Ti3IrGa2 (space group P4/mmm) by r²SCAN → formation energy -0.57 eV per atom
Zr2Ni6Al (space group P-3m1) by r²SCAN → volume 13.3 Å³ per atom
Sr2YPd9 (space group R-3m) by r²SCAN → volume 18.9 Å³ per atom
Y2AlSb (space group Amm2) by r²SCAN+rVV10 → permittivity at 633 nm (ε1) 5.7, permittivity at 633 nm (ε2) 11
BaTmFe4O7 (space group P2_1) by r²SCAN+U → bulk modulus 121 GPa
HfFe4In (space group F-43m) by r²SCAN → wavelength (dip in reflectance) 440 nm, reflectance (dip in reflectance) 46 %
TiFe3Co4 (space group Pmmm) by r²SCAN → field gradient Vzz (Ti) -0.35 ×10²¹ V/m², field gradient's asymmetry (Ti) 0.64, quadrupole coupling size (Ti) 2.10 MHz, highest NQR line (Ti) 0.430 MHz
C18H30Cl2O2P2PtS2 (space group P-1) by r²SCAN+rVV10 → distance to the next valence band 0.15 eV
C5H11KO8S (space group P2_1) by r²SCAN+rVV10 shifted to the HSE06 gap → onset of direct absorption at 1 per μm 7.63 eV, calculated onset above band gap 0.48 eV, onset of direct absorption at 10 per μm 8.51 eV, direct absorption at 589 nm 0.00 per μm, efficiency of an ideal solar cell 0.5 μm thick by direct absorption 0.0 %
La3Ag2Zn7 (space group R-3m) by r²SCAN → states at the Fermi level 0.56 per eV per atom
PbPtO2 (space group Imma) by r²SCAN → elastic constant (C11) 224 GPa, elastic constant (C12) 85.7 GPa, elastic constant (C13) 88.2 GPa, elastic constant (C22) 152 GPa, elastic constant (C23) 85.9 GPa, elastic constant (C33) 100 GPa
CsAgCrCl6 (space group C2) by r²SCAN+U+rVV10 → electrons per atom (filled shells, Cl 3p) 5.5, band centre from the valence band top (filled shells, Cl 3p) -2.17 eV
BaSb (space group P-62m) by r²SCAN+rVV10 → nearest neighbours (Sb–Sb) 2.86 Å, nearest neighbours (Ba–Sb) 3.51 Å
Ra3In4O9 (space group R-3m) by r²SCAN → mean Bader basin volume (Ra) 26.7 Å³, mean Bader basin volume (In) 12.0 Å³, mean Bader basin volume (O) 13.9 Å³
Bi2CdNpO8 (space group Cmmm) by r²SCAN → states at the Fermi level 0.14 per eV per atom
Hf2Ga3 (space group Fdd2) by r²SCAN → plasma frequency 3.53 eV, rms Fermi velocity 4.51 ×10⁵ m/s, resistivity times mean free path 19.1 ×10⁻¹⁶ Ω m², lowest plasma frequency 2.88 eV, highest plasma frequency 4.31 eV, resistivity times mean free path along best axis 13.4 ×10⁻¹⁶ Ω m²
Ti2Mn2Co2GeSi (space group P-4m2) by r²SCAN → bulk modulus 230 GPa
La5MgGa4 (space group P4/mmm) by r²SCAN → bulk modulus 49 GPa
Pb2MnPaS5 (space group Cmc21) by r²SCAN → sizes of spin moments (with spin-orbit coupling, Mn) 4.08 μB, sizes of spin moments (with spin-orbit coupling, Pa) 0.69 μB, net spin moment (with spin-orbit coupling) 0.85 μB per formula unit
PbSbSe2F (space group P4/nmm) by r²SCAN+rVV10 → nearest neighbours (Sb–Se) 2.53 Å, nearest neighbours (Pb–F) 2.54 Å
La3YO6 (space group Ia-3) by r²SCAN shifted to the HSE06 gap → refractive index at long wavelengths 1.94, electronic permittivity 3.75, refractive index at 589 nm 1.97, Abbe number 37, onset of direct absorption at 1 per μm 4.94 eV, calculated onset above band gap 0.42 eV
Ca4MgAl2 (space group R-3m) by r²SCAN → states at the Fermi level 0.73 per eV per atom
Sr6InSi2 (space group Immm) by r²SCAN → states at the Fermi level per eV per atom of its element (Sr 4d) 0.52, states at the Fermi level per eV per atom of its element (In 5s) 0.016, states at the Fermi level per eV per atom of its element (In 5p) 1.03, states at the Fermi level per eV per atom of its element (Si 3p) 0.59
Ba3Pd4Sn2 (space group C2/m) by r²SCAN → mean Bader basin volume (Ba) 28.5 Å³, mean Bader basin volume (Pd) 25.3 Å³, mean Bader basin volume (Sn) 29.5 Å³